{"compound": "wurtzite GaN with Li on 12.5% of the cation sites and Si on 25% of the cation sites", "system": "stress-free, one quasi-random Ga30Si12Li6N48 cell", "method": "HSE06", "remark": "not checked against measurements", "electromechanical coupling coefficient k_t² [%]": 1.6}
{"compound": "wz-Al0.75Sc0.25N:Mg,Hf with 4.17% Mg and 4.17% Hf as percentages of all cation sites", "system": "fully relaxed Al32Sc12Hf2Mg2N48 supercell, one special quasi-random structure", "method": "HSE06", "remark": "the same calculation in r2SCAN+rVV10 missed its lab check", "electromechanical coupling coefficient k_t² [%]": 19.0}
{"compound": "AlN (wurtzite), B content 16.7% of cation sites", "system": "(0001) film, +3% epitaxial strain, one Al40B8N48 SQS supercell", "method": "r²SCAN+rVV10", "remark": "this method missed its lab check", "electromechanical coupling coefficient k_t² [%]": 14.0}
{"compound": "GaN (wurtzite), Lu content 8.33% of cation sites", "system": "(0001) film, +1% epitaxial strain, one Ga44Lu4N48 SQS supercell", "method": "LDA", "remark": "not checked against measurements", "electromechanical coupling coefficient k_t² [%]": 4.4}
{"compound": "AlN (wurtzite), In content 25% of cation sites", "system": "fully relaxed Al36In12N48 supercell, one special quasi-random structure", "method": "HSE06", "remark": "the same calculation in r2SCAN+rVV10 missed its lab check", "electromechanical coupling coefficient k_t² [%]": 5.5}
{"compound": "GaN (wurtzite), Sc content 16.7% of cation sites", "system": "(0001) film, 0% epitaxial strain, one Ga40Sc8N48 SQS supercell", "method": "r2SCAN", "remark": "not checked against measurements", "electromechanical coupling coefficient k_t² [%]": 3.8}
{"compound": "wurtzite AlN with Be on 12.5% of the cation sites and compensating vacancies on 4.17% of the N sites", "system": "stress-free, one quasi-random Al42Be6N46 cell", "method": "PBEsol", "remark": "the same calculation in r2SCAN+rVV10 missed its lab check", "electromechanical coupling coefficient k_t² [%]": 7.6}
{"compound": "wz-GaN:Zn,Ti with 25% Zn and 25% Ti as percentages of all cation sites", "system": "fully relaxed Ga24Zn12Ti12N48 supercell, one special quasi-random structure", "method": "PBEsol", "remark": "not checked against measurements", "electromechanical coupling coefficient k_t² [%]": 2.9}
{"compound": "wz-AlN:Ca,Ti with 16.7% Ca and 16.7% Ti as percentages of all cation sites", "system": "(0001) film, +1% epitaxial strain, one Al32Ca8Ti8N48 SQS supercell", "method": "r2SCAN", "remark": "the same calculation in r2SCAN+rVV10 missed its lab check", "electromechanical coupling coefficient k_t² [%]": 8.8}
{"compound": "Al0.67Sc0.33N (wurtzite), Gd content 8.33% of cation sites", "system": "fully relaxed Al28Sc16Gd4N48 supercell, one special quasi-random structure", "method": "r²SCAN+rVV10", "remark": "this method missed its lab check", "electromechanical coupling coefficient k_t² [%]": 20.1}
{"compound": "wurtzite AlN with Zn on 8.33% of the cation sites and Zr on 8.33% of the cation sites", "system": "(0001) film at -2% biaxial strain, one quasi-random Al40Zn4Zr4N48 cell", "method": "r²SCAN+rVV10", "remark": "this method missed its lab check", "electromechanical coupling coefficient k_t² [%]": 5.0}
{"compound": "wurtzite Al0.75Sc0.25N with Ga on 8.33% of the cation sites", "system": "(0001) film at -1% biaxial strain, one quasi-random Al32Sc12Ga4N48 cell", "method": "LDA", "remark": "the same calculation in r2SCAN+rVV10 missed its lab check", "electromechanical coupling coefficient k_t² [%]": 12.4}
{"compound": "wurtzite AlN with Ga on 12.5% of the cation sites and Y on 12.5% of the cation sites", "system": "stress-free, one quasi-random Al36Ga6Y6N48 cell", "method": "r²SCAN+rVV10", "remark": "this method missed its lab check", "electromechanical coupling coefficient k_t² [%]": 8.5}
{"compound": "GaN (wurtzite), Fe content 8.33% of cation sites", "system": "fully relaxed Ga44Fe4N48 supercell, one special quasi-random structure", "method": "r²SCAN+rVV10", "remark": "not checked against measurements", "electromechanical coupling coefficient k_t² [%]": 1.6}
{"compound": "ZnO (wurtzite), Ca content 8.33% of cation sites", "system": "(0001) film, +3% epitaxial strain, one Zn44Ca4O48 SQS supercell", "method": "r²SCAN+rVV10", "remark": "not checked against measurements", "electromechanical coupling coefficient k_t² [%]": 23.0}
{"compound": "wurtzite Al0.67Sc0.33N with Lu on 4.17% of the cation sites", "system": "stress-free, one quasi-random Al30Sc16Lu2N48 cell", "method": "r2SCAN", "remark": "the same calculation in r2SCAN+rVV10 missed its lab check", "electromechanical coupling coefficient k_t² [%]": 21.2}
{"compound": "wurtzite ZnO with Mg on 16.7% of the cation sites", "system": "(0001) film at -1% biaxial strain, one quasi-random Zn40Mg8O48 cell", "method": "PBEsol", "remark": "not checked against measurements", "electromechanical coupling coefficient k_t² [%]": 6.7}
{"compound": "wurtzite GaN with Mg on 4.17% of the cation sites and Ta on 2.08% of the cation sites", "system": "stress-free, one quasi-random Ga45Mg2TaN48 cell", "method": "PBEsol", "remark": "not checked against measurements", "electromechanical coupling coefficient k_t² [%]": 1.8}
{"compound": "hexagonal wurtzite ZnO", "system": "(0001) film, ε_xx = ε_yy = +2%", "method": "r²SCAN+rVV10", "remark": "not checked against measurements", "electromechanical coupling coefficient k_t² [%]": 14.1}
{"compound": "Y-substituted wurtzite Zn0.67Mg0.33O (cation-site fraction 8.33%) with compensating cation vacancies (cation-site fraction 4.17%)", "system": "fully relaxed Zn26Mg16Y4O48 supercell, one special quasi-random structure", "method": "r2SCAN", "remark": "not checked against measurements", "electromechanical coupling coefficient k_t² [%]": 13.0}
{"compound": "In-doped wurtzite AlN with In on 16.7% of cation sites, confined to alternate (0001) planes", "system": "fully relaxed Al40In8N48 supercell", "method": "LDA", "remark": "the same calculation in r2SCAN+rVV10 missed its lab check", "electromechanical coupling coefficient k_t² [%]": 5.9}
{"compound": "wurtzite GaN with Lu on 16.7% of the cation sites", "system": "(0001) film at +1% biaxial strain, one quasi-random Ga40Lu8N48 cell", "method": "PBEsol", "remark": "not checked against measurements", "electromechanical coupling coefficient k_t² [%]": 6.6}
{"compound": "wurtzite Zn0.67Mg0.33O with substitutional Li on 8.33% of cations, charge-compensated by O vacancies on 4.17% of the O sublattice", "system": "fully relaxed Zn28Mg16Li4O46 supercell, one special quasi-random structure", "method": "r²SCAN+rVV10", "remark": "not checked against measurements", "electromechanical coupling coefficient k_t² [%]": 15.5}
{"compound": "wz-AlN:Mg,Ta with 25% Mg and 12.5% Ta as percentages of all cation sites", "system": "(0001) film, -1% epitaxial strain, one Al30Mg12Ta6N48 SQS supercell", "method": "r2SCAN", "remark": "the same calculation in r2SCAN+rVV10 missed its lab check", "electromechanical coupling coefficient k_t² [%]": 10.0}
{"compound": "Al0.67Sc0.33N (wurtzite), B content 16.7% of cation sites", "system": "(0001) film, 0% epitaxial strain, one Al24Sc16B8N48 SQS supercell", "method": "LDA", "remark": "the same calculation in r2SCAN+rVV10 missed its lab check", "electromechanical coupling coefficient k_t² [%]": 22.1}
{"compound": "GaN (wurtzite), Y content 41.7% of cation sites", "system": "fully relaxed Ga28Y20N48 supercell, one special quasi-random structure", "method": "LDA", "remark": "not checked against measurements", "electromechanical coupling coefficient k_t² [%]": 15.3}
{"compound": "wz-AlN:Mg,Si with 25% Mg and 25% Si as percentages of all cation sites", "system": "fully relaxed Al24Mg12Si12N48 supercell, one special quasi-random structure", "method": "r²SCAN+rVV10", "remark": "this method missed its lab check", "electromechanical coupling coefficient k_t² [%]": 7.2}
{"compound": "wurtzite GaN with B on 2.08% of the cation sites", "system": "stress-free, one quasi-random Ga47BN48 cell", "method": "r2SCAN", "remark": "not checked against measurements", "electromechanical coupling coefficient k_t² [%]": 1.3}
{"compound": "Ga0.75Sc0.25N (wurtzite), La content 16.7% of cation sites", "system": "fully relaxed Ga28Sc12La8N48 supercell, one special quasi-random structure", "method": "HSE06", "remark": "not checked against measurements", "electromechanical coupling coefficient k_t² [%]": 8.0}
{"compound": "wurtzite Ga0.75Sc0.25N with B on 4.17% of the cation sites", "system": "stress-free, one quasi-random Ga34Sc12B2N48 cell", "method": "r²SCAN+rVV10", "remark": "not checked against measurements", "electromechanical coupling coefficient k_t² [%]": 6.4}
{"compound": "GaN (wurtzite), Sb content 33.3% of cation sites", "system": "fully relaxed Ga32Sb16N48 supercell, one special quasi-random structure", "method": "HSE06", "remark": "not checked against measurements; functionals disagree widely", "electromechanical coupling coefficient k_t² [%]": 14.6}
{"compound": "GaN (wurtzite), Lu content 50% of cation sites", "system": "fully relaxed Ga24Lu24N48 supercell, one special quasi-random structure", "method": "r2SCAN", "remark": "not checked against measurements", "electromechanical coupling coefficient k_t² [%]": 19.9}